PBEsol gives Zn substituting for Sn (12-fold site) in La3Co4Sn13 [Pm-3n] (1 in 26) a substitution energy of 0.29 eV.
PBE+D3(BJ) predicts that HfSSe [Cm] has an average volume per atom of 23.0 Å^3/atom.
PBE gives a (112̄0)-oriented surface of ordered In₀.₅Ga₀.₅As₀.₅Sb₀.₅ [R3m] (film thickness 6.6 Å) an ionization potential of 4.78 eV.
PBEsol predicts that a (1 1 0)-oriented surface of TlBi [F4̄3m] (film thickness 19.4 Å) (remark: doubtful: the cells may differ in a second way, such as a distortion that only some of them made, so their differences needn't come from the stated change) has an E_surf of 0.23 J m⁻².
r2SCAN gives a (1 0 0)-oriented surface of CoNiSi₄ [Pmmn] (film thickness 5.6 Å) an electronic density of states near the Fermi level (within about 0.2 eV) of 0.474 states/eV per atom.
HSE06@PBE gives a sheet of GaSe [P-6m2] (4 layers) a conduction band minimum below the vacuum level of 3.73 eV. In the lab, GaSe (phase not stated) shows an electron affinity of 3.35 eV.
r2SCAN+D3(BJ) predicts that a two-dimensional structure of ZrSnS₄ [P2/m] (1-layer slab) has a conduction band minimum below the vacuum level of 6.25 eV.
PBEsol predicts that the (010) surface of Mg3Cu5 [Amm2] (12.0 Å film) has a work function of 4.34 eV.
PBEsol predicts that a two-dimensional structure of InGa₅Se₃Te₂S (remark: doubtful: the cell and its end members may not have kept one structure) has a mixing enthalpy ΔH_mix with respect to In₆Se₃Te₂S and Ga₆Se₃Te₂S in the same 2D structure of 13.42 meV atom⁻¹.
MACE-MPA-0+D3(BJ) (machine-learned potential) predicts that Al₄In₂WO₁₂ [P1] has an average volume per atom of 10.4 Å^3/atom.
PBEsol+D3(BJ) gives neutral Mg_{Ge} (site 2 of 2) in ordered Mg₀.₅Zn₀.₅GeO₃ [R3] (40-atom supercell) a computed largest eigenvalue gap in the neighborhood of the Fermi level of 2.647 eV and a computed highest occupied to lowest unoccupied eigenvalue gap of 0.028 eV.
PBEsol predicts that a (1 0 0)-oriented surface of Mn₂Au₅ [C2/m] (film thickness 4.5 Å) has a net magnetization of 1.28 Bohr magnetons per atom.